gallium- and scandium-doped Pca2_1 ZrO2 with the two dopants on 6.25% and 6.25% of the cation sites respectively and 3.12% of the O sites vacant for charge compensation, stress-free, one quasi-random Zr28Ga2Sc2O62 cell, single domain, axis 1 the long one and 3 along the polarization as counted from fluorite by r2SCAN+rVV10 (remark: not checked against measurements; the polar phase is strongly distorted; functionals disagree widely) -> piezoelectric stress coefficient e33 -2.04 C/m²
wurtzite AlN with Zn on 16.7% of the cation sites and Si on 16.7% of the cation sites, (0001) film at 0% biaxial strain, one quasi-random Al32Zn8Si8N48 cell, single domain by LDA (remark: not checked against measurements) -> piezoelectric stress coefficient e33 1.33 C/m², piezoelectric stress coefficient e31 -0.59 C/m², piezoelectric stress coefficient e15 -0.36 C/m², substrate-clamped piezoelectric coefficient (e31,f) -0.98 C/m²
GaN (wurtzite), Zn content 25% and Ti content 25% of cation sites, stress-free, one quasi-random Ga24Zn12Ti12N48 cell, single domain by LDA (remark: not checked against measurements) -> piezoelectric stress coefficient e33 1.12 C/m², piezoelectric stress coefficient e31 -0.44 C/m², piezoelectric stress coefficient e15 -0.23 C/m², substrate-clamped piezoelectric coefficient (e31,f) -0.92 C/m²
polar orthorhombic (Pca21) ZrO2 with Lu on 6.25% of the cation sites and compensating vacancies on 1.56% of the O sites, (111) film at +2% biaxial strain, one quasi-random Zr30Lu2O63 cell, single domain, axis 1 the long one and 3 along the polarization as counted from fluorite by LDA (remark: not checked against measurements) -> piezoelectric stress coefficient e33 -1.18 C/m², piezoelectric stress coefficient e31 -1.03 C/m², piezoelectric stress coefficient e32 -1.60 C/m², piezoelectric stress coefficient e15 -0.11 C/m², piezoelectric stress coefficient e24 0.89 C/m²
AlN (wurtzite), Li content 12.5% and Si content 25% of cation sites, stress-free, one quasi-random Al30Si12Li6N48 cell, single domain by r2SCAN (remark: not checked against measurements) -> piezoelectric stress coefficient e33 1.41 C/m², piezoelectric stress coefficient e31 -0.47 C/m², piezoelectric stress coefficient e15 -0.24 C/m², substrate-clamped piezoelectric coefficient (e31,f) -0.85 C/m²
wurtzite GaN with Y on 33.3% of the cation sites, (0001) film at +3% biaxial strain, one quasi-random Ga32Y16N48 cell, single domain by r2SCAN+rVV10 (remark: not checked against measurements) -> piezoelectric stress coefficient e33 2.22 C/m², piezoelectric stress coefficient e31 -0.46 C/m², piezoelectric stress coefficient e15 -0.17 C/m², substrate-clamped piezoelectric coefficient (e31,f) -1.61 C/m²
Pca2₁ ZrO2 with 6.25% Sr on cation sites and compensating vacancies on 3.12% of O sites, dopants filling adjacent cation planes perpendicular to the b axis in turn, stress-free, Zr30Sr2O62 cell, single domain, axis 1 the long one and 3 along the polarization as counted from fluorite by r2SCAN+rVV10 (remark: not checked against measurements) -> piezoelectric stress coefficient e33 -1.18 C/m², piezoelectric stress coefficient e31 -1.39 C/m², piezoelectric stress coefficient e32 -1.57 C/m², piezoelectric stress coefficient e15 -0.40 C/m², piezoelectric stress coefficient e24 0.55 C/m²
wurtzite-structure GaN with 16.7% of its cation sites occupied by In, (0001) film at -2% biaxial strain, one quasi-random Ga40In8N48 cell, single domain by r2SCAN+rVV10 (remark: not checked against measurements) -> piezoelectric stress coefficient e33 0.66 C/m², piezoelectric stress coefficient e31 -0.67 C/m², piezoelectric stress coefficient e15 -0.45 C/m², substrate-clamped piezoelectric coefficient (e31,f) -0.85 C/m²
Pca21-phase Hf0.5Zr0.5O2 with scandium on 6.25% of its cation sites, 1.56% of its O sites vacant to compensate and a further 3.12% vacant without compensation, stress-free, one quasi-random Hf15Zr15Sc2O61 cell, single domain, axis 1 the long one and 3 along the polarization as counted from fluorite by LDA (remark: not checked against measurements) -> piezoelectric stress coefficient e33 -1.81 C/m², piezoelectric stress coefficient e31 -0.96 C/m², piezoelectric stress coefficient e32 -1.40 C/m², piezoelectric stress coefficient e15 -0.12 C/m², piezoelectric stress coefficient e24 0.70 C/m²
HfO2:Sb (Pca2₁, 18.8% cation-site substitution, 4.69% of O sites vacant for charge balance), stress-free, one quasi-random Hf26Sb6O61 cell, single domain, axis 1 the long one and 3 along the polarization as counted from fluorite by r2SCAN (remark: not checked against measurements) -> piezoelectric stress coefficient e33 -1.07 C/m², piezoelectric stress coefficient e31 -2.11 C/m², piezoelectric stress coefficient e32 -1.44 C/m², piezoelectric stress coefficient e15 -0.53 C/m², piezoelectric stress coefficient e24 0.32 C/m²
columnar-ordered In-substituted wurtzite AlN (In on 16.7% of cation sites, filled columns parallel to the c axis), stress-free, Al40In8N48 cell, single domain by r2SCAN (remark: not checked against measurements) -> piezoelectric stress coefficient e33 1.39 C/m², piezoelectric stress coefficient e31 -0.58 C/m², piezoelectric stress coefficient e15 -0.33 C/m², substrate-clamped piezoelectric coefficient (e31,f) -0.98 C/m²
polar orthorhombic (Pca21) HfO2 with Ce on 9.38% of the cation sites, stress-free, one quasi-random Hf29Ce3O64 cell, single domain, axis 1 the long one and 3 along the polarization as counted from fluorite by r2SCAN+rVV10 (remark: not checked against measurements) -> piezoelectric stress coefficient e33 -1.55 C/m², piezoelectric stress coefficient e31 -1.52 C/m², piezoelectric stress coefficient e32 -1.40 C/m², piezoelectric stress coefficient e15 -0.19 C/m², piezoelectric stress coefficient e24 0.65 C/m²
AlN (wurtzite), Ca content 16.7% and Si content 16.7% of cation sites, (0001) film at -1% biaxial strain, one quasi-random Al32Ca8Si8N48 cell, single domain by LDA (remark: not checked against measurements; functionals disagree widely) -> piezoelectric stress coefficient e33 1.14 C/m²
wurtzite ZnO with Mg on 33.3% of the cation sites, (0001) film at +1% biaxial strain, one quasi-random Zn32Mg16O48 cell, single domain by PBEsol (remark: not checked against measurements) -> piezoelectric stress coefficient e33 1.56 C/m², piezoelectric stress coefficient e31 -0.58 C/m², piezoelectric stress coefficient e15 -0.42 C/m², substrate-clamped piezoelectric coefficient (e31,f) -1.52 C/m²
wurtzite-structure GaN with 8.33% of its cation sites occupied by Lu, (0001) film at +1% biaxial strain, one quasi-random Ga44Lu4N48 cell, single domain by PBEsol (remark: not checked against measurements) -> piezoelectric stress coefficient e33 1.17 C/m², piezoelectric stress coefficient e31 -0.39 C/m², piezoelectric stress coefficient e15 -0.23 C/m², substrate-clamped piezoelectric coefficient (e31,f) -0.77 C/m²
Hf0.5Zr0.5O2 (Pca2₁), (101) film at +1% biaxial strain, one quasi-random Hf16Zr16O64 cell, single domain, axis 1 the long one and 3 along the polarization as counted from fluorite by r2SCAN+rVV10 (remark: not checked against measurements) -> piezoelectric stress coefficient e33 -1.47 C/m², piezoelectric stress coefficient e31 -1.84 C/m², piezoelectric stress coefficient e32 -1.59 C/m², piezoelectric stress coefficient e15 -0.26 C/m², piezoelectric stress coefficient e24 0.71 C/m²